Simulation summary

Calculations on SiH3CH2CHCH2(a) → SiH2CH2CHCH2(a) + H(a) on CoSi(100)-Co/Si with r2SCAN+rVV10//rev-vdW-DF2 (remark: not checked against measurements; the slab's lower magnetic state isn't used) yield a reaction energy for separately adsorbed reactants and products of -0.59 eV.
Calculations on Ba-doped SrTiO3 perovskite (3 Ba replacing Sr per 4 f.u.) (lowest arrangement found, (111) film at 0% biaxial strain, space group Pm, pseudocubic axes a ≤ b ≤ c) with DFT (LDA) (remark: the same calculation in PBEsol on the r2SCAN+rVV10 structure missed its lab check; for one orientation of the dopants) yield an electronic contribution to the permittivity along a of 6.34, an ε∞ (E ∥ b) of 6.27 and a high-frequency dielectric constant along c of 6.27.
With DFT (r2SCAN), we obtain for Cl at the Σ5 symmetric tilt grain boundary on the (310) plane with [001] tilt axis in fcc Ir (lowest-energy site, one solute atom per 0.94 nm²) a closest Cl-Ir separation at the solute atom of 2.39 angstrom, a Bader charge of the Cl solute of -0.35 e and a Voronoi volume of the Cl solute of 17.8 Å3.
With a collision-limit estimate on r2SCAN-D4//PBE0-D3(BJ), we obtain for the gas-phase reaction GeCl3(NH2) → GeCl3 + NH2 (remark: not checked against measurements) an upper limit of log10 k∞ (k∞ in s⁻¹) at 200 °C of -17.5, an upper limit of log10 k∞ (k∞ in s⁻¹) at 300 °C of -11.3 and an upper limit of log10 k∞ (k∞ in s⁻¹) at 400 °C of -7.0.
Calculations on a vacancy of O next to interstitial H in Si2N2O (space group Cmc21) (charge -2, spin 1/2, about C1 symmetry, nucleus: Si with 1 H at 1.56 Å, 3 N at 1.89 to 2.03 Å and 1 Si at 2.29 Å, with the most spin) with hybrid DFT (HSE06) yield an atomic spin population (Voronoi partitioning) of 0.313 electrons, a Ns↑ − Ns↓ in the atom's PAW sphere of 0.010 electrons, a Np↑ − Np↓ in the atom's PAW sphere of 0.070 electrons and an atomic d spin population ρd (PAW sphere) of 0.028 electrons.
With harmonic transition-state theory on optB88-vdW//rev-vdW-DF2, we obtain for the dissociation of adsorbed AlH2 into adsorbed AlH and H on W(110) (remark: the same calculation in rev-vdW-DF2 missed its lab check on barriers) a log10 kf(200 °C) in s⁻¹ of 12.3, a log10 kf(300 °C) in s⁻¹ of 12.5, a log10 kf(400 °C) in s⁻¹ of 12.6 and a log10 of the reverse rate coefficient in s⁻¹ per surface site at 300 °C, for unit coverages of the reacting species of 11.7.
With RPBE//r2SCAN+rVV10, we obtain for the reaction Hf* + F* + HNMe2(g) → Hf(NMe2)* + HF(g) at a top Hf atom (originally bonded to 6 F) on HfF4(100) (1.52 nm² cell) (remark: not checked against measurements) a ΔE of ligand uptake of 1.18 eV.
With PBEsol at r2SCAN's lattice, we obtain for Sc on Si's site next to interstitial H in 4H-SiC (space group P63mc) (4H polytype, charge 0, Cs symmetry, local vibrational mode: the highest of 4, mainly a stretch of C-H) a harmonic frequency ω of 2950 cm^-1.
Calculations on SiHI* → SiI* + H* on the Si-terminated TaSi2(10-12) surface with rev-vdW-DF2 (remark: this method missed its lab check) yield a transition-state energy relative to the adsorbed reactant of 0.02 eV.
Calculations on a recoiling N atom in Si3N4 (β-Si3N4 structure, on a threefold axis, bonded to 3 Si, 182-atom cell at 0 K, kicked along [-0.73 0.22 0.51 1], 40° from pointing at a bonded neighbour, on a line that passes 0.4 Å from the Si atom 4.3 Å ahead) with r2SCAN molecular dynamics (remark: not checked against measurements; from the kinematics of one head-on collision with a free atom) yield a minimum xenon ion kinetic energy to reach the recoil threshold for any stable defect of 43.1 eV and an E_min of electrons to transfer Ed (any surviving defect) of 88.1 keV.
Calculations on Nb on W's site beside N on S's site in free-standing monolayer 2H-WS2 with r2SCAN+rVV10 (remark: not checked against measurements) yield a complex binding energy for neutral pair from neutral constituents (isolated defects minus complex) of 0.35 eV.
Calculations on a recoiling C atom in C (space group Fd-3m) (bonded to 4 C, 184-atom cell at 0 K, kicked along [-1 0.19 0], 47° from pointing at a bonded neighbour, on a line that passes 0.7 Å from the C atom 3.5 Å ahead) with r2SCAN molecular dynamics (remark: not checked against measurements; from the kinematics of one head-on collision with a free atom) yield a minimum xenon ion kinetic energy to reach the recoil threshold for any stable defect of 111 eV and an E_min of electrons to transfer Ed (any surviving defect) of 162 keV.
With scalar-relativistic Hartree-Fock, we obtain for an isolated neutral Sr–Cs atom pair (lowest-lying state found, central collision (b = 0), energy in the centre-of-mass frame) (remark: not checked against measurements) a turning-point distance for a collision energy of 1 eV of 3.406 angstrom, a turning-point distance for a collision energy of 3 eV of 2.703 angstrom, a turning-point distance for a collision energy of 10 eV of 2.138 angstrom, a turning-point distance for a collision energy of 30 eV of 1.721 angstrom, a turning-point distance for a collision energy of 100 eV of 1.315 angstrom and a turning-point distance for a collision energy of 300 eV of 0.985 angstrom.
With r2SCAN-D4//ωB97X-D3(BJ), we obtain for the gas-phase dissociative electron attachment e⁻ + GeCl2(NEt2) → GeCl(NEt2) + Cl⁻ (remark: not checked against measurements) a minimum energy thermochemically required for the reaction at 0 K of -1.36 eV.
With transition-state theory on rev-vdW-DF2//r2SCAN+rVV10, we obtain for the reaction Cl* + H* → HCl(g) (recombinative desorption) at neighbouring atoms of two dimers in one row (Ge-Cl and Ge-H) on Si(001) 2×1 surface without co-adsorbates (lateral cell area of 2.36 nm²) (remark: r2SCAN+rVV10 missed its lab check on barriers; a state with two lone dangling bonds may have a lower, spin-polarized form; the products lie above the transition state) a log10 k (k in s⁻¹) at 400 °C of 5.7, a log10 k (k in s⁻¹) at 600 °C of 7.4, a log10 k (k in s⁻¹) at 800 °C of 8.4 and a log10 k (k in s⁻¹) at 1000 °C of 9.2.
Calculations on the reaction O-H* + TiBr4 → O-TiBr3* + HBr (first ligand exchange) on (101) surface of α-cristobalite SiO2 with 4.9 Q³ silanols per nm² (lateral cell size 1.63 nm²) with r2SCAN+rVV10 (remark: this method missed its lab check on barriers) yield an E_act (adsorbed reactants → TS) of 0.66 eV, a ΔETS (vs. separated reactants) of -0.03 eV, a reverse energy barrier from the product state before desorption of 0.63 eV and an overall ΔE‡ including the desorption step (greatest rise from any state to any that follows it) of 0.66 eV.